First-principles data

Crystal  Symmetry  Functional  Density of states within about 0.2 eV of the Fermi level [states/eV per atom]  Mean Fermi velocity [10⁵ m/s]
ZrNbMoPd  F-43m  TM  0.823  3.603